Computed values

FeCo (space group Pm-3m) / MACE-MPA-0 (machine-learned potential) (remark: without LO-TO splitting) / highest Γ-point phonon frequency 223 1/cm